Simulation summary

Within r²SCAN+rVV10, Dy(CN₂)F (Cmcm, No. 63) is found to have a volumetric mass density of 6.39 g/cm³ and a decomposition energy (negative if stable) of 11 meV atom⁻¹. AuGeTe (Pmn21) was studied in r²SCAN+rVV10, where its volumetric mass density equals 8.60 g/cm³, its decomposition energy (negative if stable) equals 38 meV atom⁻¹, its cohesive energy equals 3.48 eV atom⁻¹ and its density of states at the Fermi energy equals 0.31 per eV per atom. Within DFT-r2SCAN, Dy3GaO6 (Cmc21) is found to have a volumetric mass density of 8.21 g/cm³ and a decomposition energy (negative if stable) of -2 meV atom⁻¹. Within DFT-HSE06, Ba (Im-3m) is found to have a volumetric mass density of 3.40 g/cm³. Experiment gives Ba (Im-3m) a density of 3.6 g/cm³ (bcc). Within DFT-r2SCAN, Pd₂GaSb (P2₁/m, No. 11) (treated as non-magnetic) is found to have a volumetric mass density of 9.34 g/cm³, a cohesive energy of 3.89 eV atom⁻¹ and a density of states at the Fermi energy of 0.264 per eV per atom. LaPd₂Ga₃ (P6/mmm, No. 191) was studied in DFT-r2SCAN, where its volumetric mass density equals 8.47 g/cm³, its decomposition energy (negative if stable) equals 20 meV atom⁻¹, its cohesive energy equals 4.24 eV atom⁻¹ and its density of states at the Fermi energy equals 0.38 per eV per atom. Sc₄Sb₃Se (Cmmm, No. 65) was studied in DFT-r2SCAN, where its volumetric mass density equals 5.35 g/cm³, its decomposition energy (negative if stable) equals 15 meV atom⁻¹, its cohesive energy equals 4.58 eV atom⁻¹ and its density of states at the Fermi energy equals 0.29 per eV per atom. rock salt YSb (Fm3̄m, No. 225) was studied in DFT-r2SCAN, where its volumetric mass density equals 5.84 g/cm³, its decomposition energy (negative if stable) equals -307 meV atom⁻¹, its cohesive energy equals 4.73 eV atom⁻¹ and its density of states at the Fermi energy equals 0.11 per eV per atom. As measured, it has a density of 5.97 g/cm³ (cubic) and a cohesive energy of 911 kJ/mol (heats of formation). Sc₂Zr₃N₄ (C2/m, No. 12) was studied in DFT-r2SCAN, where its volumetric mass density equals 5.87 g/cm³, its decomposition energy (negative if stable) equals 58 meV atom⁻¹, its cohesive energy equals 6.74 eV atom⁻¹ and its density of states at the Fermi energy equals 0.31 per eV per atom. MnFe₆Sn (Cmmm, No. 65) was studied in DFT-r2SCAN, where its volumetric mass density equals 7.90 g/cm³, its decomposition energy (negative if stable) equals 137 meV atom⁻¹, its cohesive energy equals 4.19 eV atom⁻¹ and its density of states at the Fermi energy equals 0.57 per eV per atom. FeNi₁₅Zn₄ (P4/mmm, No. 123) was studied in DFT-r2SCAN, where its volumetric mass density equals 9.06 g/cm³, its decomposition energy (negative if stable) equals 16 meV atom⁻¹, its cohesive energy equals 4.13 eV atom⁻¹ and its density of states at the Fermi energy equals 0.62 per eV per atom. Ba₃Pd₄Tl₇ (C2/m, No. 12) was studied in DFT-r2SCAN, where its volumetric mass density equals 10.02 g/cm³, its decomposition energy (negative if stable) equals 20 meV atom⁻¹, its cohesive energy equals 3.10 eV atom⁻¹ and its density of states at the Fermi energy equals 0.48 per eV per atom. Within DFT-r2SCAN, Rb2Cd3In (Pmma) is found to have a volumetric mass density of 5.01 g/cm³, a decomposition energy (negative if stable) of 32 meV atom⁻¹, a cohesive energy of 1.29 eV atom⁻¹ and a density of states at the Fermi energy of 0.41 per eV per atom. Ca2Pd3Al (R-3m) was studied in DFT-r2SCAN, where its volumetric mass density equals 6.22 g/cm³, its decomposition energy (negative if stable) equals -30 meV atom⁻¹ and its density of states at the Fermi energy equals 0.42 per eV per atom. CdIn2Po4 (I-4) was studied in r²SCAN+rVV10, where its volumetric mass density equals 7.39 g/cm³ and its cohesive energy equals 2.65 eV atom⁻¹. PdVO4 (I41md) was studied in DFT-r2SCAN, where its volumetric mass density equals 5.98 g/cm³, its decomposition energy (negative if stable) equals 79 meV atom⁻¹ and its cohesive energy equals 4.91 eV atom⁻¹. Within DFT-r2SCAN, Cu₂BeGeTe₄ (I4̄, No. 82) is found to have a volumetric mass density of 5.83 g/cm³, a decomposition energy (negative if stable) of 9 meV atom⁻¹ and a cohesive energy of 3.27 eV atom⁻¹. Within DFT-r2SCAN, SrCr2O4 (Pmmn) is found to have a volumetric mass density of 4.85 g/cm³, a decomposition energy (negative if stable) of -59 meV atom⁻¹ and a cohesive energy of 5.55 eV atom⁻¹. Within DFT-r2SCAN, BaRhP (P2₁3, No. 198) is found to have a volumetric mass density of 6.56 g/cm³, a decomposition energy (negative if stable) of -122 meV atom⁻¹, a cohesive energy of 4.75 eV atom⁻¹ and a density of states at the Fermi energy of 0.27 per eV per atom. Within DFT-r2SCAN, Sc5Mo2C7 (Cmmm) is found to have a volumetric mass density of 4.73 g/cm³, a decomposition energy (negative if stable) of -23 meV atom⁻¹, a cohesive energy of 6.61 eV atom⁻¹ and a density of states at the Fermi energy of 0.20 per eV per atom. BiTe (Fm-3m) was studied in r²SCAN+rVV10, where its volumetric mass density equals 8.40 g/cm³, its decomposition energy (negative if stable) equals 159 meV atom⁻¹, its cohesive energy equals 2.60 eV atom⁻¹ and its density of states at the Fermi energy equals 0.70 per eV per atom. Experimentally, BiTe (tsumoite, P-3m1) has a density of 8.16 g/cm³ (measured specific gravity). Within r²SCAN+rVV10, Zn₂Te₃O₈ (C2/c, No. 15) is found to have a volumetric mass density of 5.69 g/cm³, a decomposition energy (negative if stable) of -13 meV atom⁻¹ and a cohesive energy of 3.92 eV atom⁻¹. hexagonal Bi₂Ge₂Te₅ was studied in rev-vdW-DF2, where its volumetric mass density equals 7.09 g/cm³ and its decomposition energy (negative if stable) equals 8 meV atom⁻¹. When it is measured, the density is 7.17 g/cm³ (trigonal, 293 K, from X-ray cell). Within DFT-r2SCAN, CsPb₃Bi (I4mm, No. 107) is found to have a volumetric mass density of 7.99 g/cm³, a decomposition energy (negative if stable) of 7 meV atom⁻¹, a cohesive energy of 2.53 eV atom⁻¹ and a density of states at the Fermi energy of 0.40 per eV per atom.